DFT results

| formula | symmetry | system | functional | result |
|---|---|---|---|---|
| PdCuCsF₆ | C2/c, #15 | - | a study of an altermagnet's splitting in HSE06 (with r²SCAN's k-mesh correction) | average altermagnetic spin splitting (HSE06) 0.028 eV |
| Rb₃SbO₂Cl₄ | P4/mbm, #127 | start: HSE06 | derived from G₀W₀@HSE06 | band gap increase from HSE06 to G0W0 0.86 eV |
| YMnIn | Imma | - | r2SCAN | total magnetic moment per atom 0.00 μB/atom |
| Hg₄CsCl₅ | I4/mmm, #139 | - | PBE | mass density 5.71 g/cm3; decomposition energy (negative if stable) 180 meV atom⁻¹; cohesive energy 1.55 eV atom⁻¹ |